DFT results

compound; symmetry; case; theory; remark; result
tetragonal Co2AgNi; P4/mmm; -; MACE-MPA-0 (machine-learned potential); -; cell volume per atom 12.7 A^3/atom
orthorhombic ordered Zr0.5Ti0.5NCl; Pmm2; -; PBE+D3(BJ); -; formation energy per atom -1.72 eV/atom
beta-Ge3N4; P63/m; -1.2% biaxial strain in the (0001) plane; PET-OMat-S (machine-learned potential); -; "elastic strain energy 4.524 meV per atom; average in-plane stress (σxx + σyy)/2 (tensile > 0) -4.821 GPa"
hexagonal Ga2Sr; P6/mmm; -3% [1-100] uniaxial strain; r²SCAN; -; cell volume per atom 25.1 A^3/atom
InHgH2O2; C2; -; GGA-PBEsol; -; N(E) within ~0.2 eV of EF 0.166 states/eV per atom
MnBi2Se4; C2/m; -0.5% biaxial strain in the (001) plane; PET-OMat-S (machine-learned potential); -; cell volume per atom 27.5 A^3/atom
orthorhombic CrNiCsF6; Imma; -; PBE+U; -; total magnetic moment per atom 0.00 μB per atom
orthorhombic Pb2MgS2Se; Imm2; biaxially strained by -1.5% in the (001) plane; GGA-PBEsol; doubtful; direction-averaged hole mass mh (harmonic mean) 0.283 m0
trigonal ordered Mg0.5Cd0.5Te; P3m1; +3% [11-20] uniaxial strain; GLLB-SC; -; computed band gap 2.32 eV
Hf5ZrN6; P-6m2; at 8 GPa; AM05; -; N(E) within ~0.4 eV of EF 0.234 states/eV per atom
rhombohedral FeRuBi2O6; R3; -; GGA-PBE; -; "unit-cell parameter a 5.665 angstrom; c-axis lattice parameter 13.85 angstrom; density ρ 8.682 g cm⁻³; mean NN distance 2.088 angstrom; minimum distance from Fe to its nearest neighbors 1.986 angstrom; distance from iron to the furthest atom in its first coordination sphere 2.185 angstrom"
tetragonal MgKCsSe2; P-4m2; at 1.5 GPa; GGA-PBEsol; -; computed smallest direct gap 1.998 eV